{"compound": "O vacancy capturing one H in amorphous In-Mg-O (In:Mg = 5:1)", "system": "q = +1, d(H–In) = 1.87, 2.13, 2.18 Å, shortest d(H–O) = 2.54 Å", "method": "r2SCAN", "remark": "a learned potential made the glass; this method's wavenumbers just missed their lab check", "highest harmonic wavenumber of H [cm-1]": 1398, "Bader charge of H [e]": -0.50}